Q: What does PBEsol+D3(BJ) give for F_B in AlB2 [#191] (1/36 substitution) (remark: doubtful: it includes the strain energy of another functional's geometry)?
A: The substitution energy E_sub is 1.60 eV.

Q: What does HSE06 give for Si_C in Ti2GaC [#160] (1/7 substitution)?
A: The substitution energy E_sub is 3.40 eV.

Task: estimate the r2SCAN+SOC result for Ge substituting for Sn in HfTaSn2S8 [C2/m] (1 in 4) (remark: doubtful: it includes the strain energy of another functional's geometry).
Answer: substitution energy E_sub 0.71 eV

Q: What does HSE06 give for P substituting for Sb (site 3 of 4) in In3Al2AsSb4 [C2] (1 in 12)?
A: The substitution energy E_sub is -0.40 eV.

Q: What does PBEsol+D3 give for Hg_Ga (site 2 of 2) in InGa2AlAs4 [#6] (1/8 substitution) (remark: doubtful: it includes the strain energy of another functional's geometry)?
A: The substitution energy E_sub is 1.17 eV.

Task: estimate the r2SCAN result for Al_Mg (site 1 of 3) in Mg5ZnGa6 [#71] (1/15 substitution).
Answer: substitution energy E_sub 0.36 eV

Q: What does HSE06 give for S_F in LiBiF4 [#88] (1/16 substitution)?
A: The substitution energy E_sub is 5.35 eV.

Task: estimate the r2SCAN result for Al substituting for C in CdCN2 [R-3m] (1 in 16).
Answer: substitution energy E_sub 2.74 eV

Task: estimate the optB88-vdW result for Ag substituting for Pd in SrPdIn4 [P21/m] (1 in 4) (remark: doubtful: it includes the strain energy of another functional's geometry).
Answer: substitution energy E_sub 1.00 eV

Task: estimate the r2SCAN result for Ga_Si (site 1 of 2) in Ba2NiSi3 [#189] (1/18 substitution).
Answer: substitution energy E_sub 0.20 eV

Q: What does r2SCAN give for Pb substituting for In (site 1 of 2) in Mg12AuIn3 [P4/mmm] (1 in 6)?
A: The substitution energy E_sub is 0.09 eV.

Q: What does optB86b-vdW give for Co_Ir in IrSn2 [#225] (1/8 substitution) (remark: doubtful: it includes the strain energy of another functional's geometry)?
A: The substitution energy E_sub is 0.67 eV.

Q: What does HSE06 give for Br_O (site 3 of 4) in CaAl2O4 [#11] (1/16 substitution)?
A: The substitution energy E_sub is 7.71 eV.

Task: estimate the HSE06 result for Sb_Cr in Cr2Ir [#227] (1/16 substitution) (remark: doubtful: it includes the strain energy of another functional's geometry).
Answer: substitution energy E_sub 1.31 eV

Task: estimate the HSE06 result for V substituting for Ga in zinc-blende GaAs [F-43m] (1 in 16) (remark: doubtful: it includes the strain energy of another functional's geometry).
Answer: substitution energy E_sub 0.30 eV

Task: estimate the OFR2 result for Ta_Sn (site 4 of 4) in Sn4S6SeTe [#156] (1/16 substitution) (remark: doubtful: it includes the strain energy of another functional's geometry).
Answer: substitution energy E_sub -1.40 eV

Q: What does PET-MAD-S 1.6+D3(BJ) (machine-learned potential) give for Hf_Zr in K2SnZrSe4 [#10] (1/4 substitution)?
A: The substitution energy E_sub is 0.21 eV.

Q: What does WC give for Cd_In (6-fold site) in In3Bi3S8 [#166] (1/6 substitution) (remark: doubtful: it includes the strain energy of another functional's geometry)?
A: The substitution energy E_sub is -0.20 eV.

Task: estimate the SOGGA result for Pd_Ag in Sr6AgCu [#163] (1/4 substitution) (remark: doubtful: it includes the strain energy of another functional's geometry).
Answer: substitution energy E_sub -0.85 eV

Q: What does PBEsol give for Ca_Mn in Heusler MnCo2Si [#225] (1/8 substitution)?
A: The substitution energy E_sub is 2.08 eV.

Q: What does MACE-MPA-0 (machine-learned potential) give for Cl_O (next to 2 Ca and 3 Ti) in CaTi2O4 [#63] (1/24 substitution)?
A: The substitution energy E_sub is 4.41 eV.

Task: estimate the vdW-DF-cx result for Sb_Al in chalcopyrite CuAlS2 [#122] (1/8 substitution) (remark: doubtful: it includes the strain energy of another functional's geometry).
Answer: substitution energy E_sub 3.57 eV

Task: estimate the r2SCAN+D3(BJ)-ATM result for S substituting for P (site 2 of 3) in GaAlNP [Cm] (1 in 9).
Answer: substitution energy E_sub -0.41 eV

Task: estimate the PET-OMat-S (machine-learned potential) result for Ge substituting for Sn (site 2 of 2) in NbPd12Sn3 [P4/mmm] (1 in 6).
Answer: substitution energy E_sub 0.62 eV

Task: estimate the r2SCAN+D3(BJ) result for Li_Zn in a sheet of ZnIn2Se4 (1/4 substitution) (remark: doubtful: it includes the strain energy of another functional's geometry).
Answer: substitution energy E_sub 0.44 eV

Q: What does PBEsol give for Ga_Zn (site 1 of 3) in Sr4Zn3Si [#25] (1/12 substitution)?
A: The substitution energy E_sub is -0.48 eV.

Task: estimate the PBEsol result for Sn substituting for Al (next to 8 Al and 6 Cr) in CrAl2 [Cmcm] (1 in 32).
Answer: substitution energy E_sub 0.78 eV

Q: What does PET-OMAD-S (machine-learned potential) give for Hf_Zr (14-fold site) in Zr3GeN [#63] (1/18 substitution)?
A: The substitution energy E_sub is 0.10 eV.

Task: estimate the PET-MAD-S 1.6+D3(BJ) (machine-learned potential) result for Sn_Sb in Ba2SrSb2 [#164] (1/12 substitution).
Answer: substitution energy E_sub 1.70 eV

Task: estimate the r2SCAN+rVV10 result for Zn substituting for Mn in TiMnRuAl [F-43m] (1 in 8) (remark: doubtful: it includes the strain energy of another functional's geometry).
Answer: substitution energy E_sub -0.09 eV

Q: What does PBEsol give for Cd_Cu (site 1 of 2) in Cu2SbTe3 [#9] (1/12 substitution)?
A: The substitution energy E_sub is -0.43 eV.

Q: What does r2SCAN+rVV10 give for Ga_Pb in TiPdPb [#216] (1/8 substitution)?
A: The substitution energy E_sub is -0.21 eV.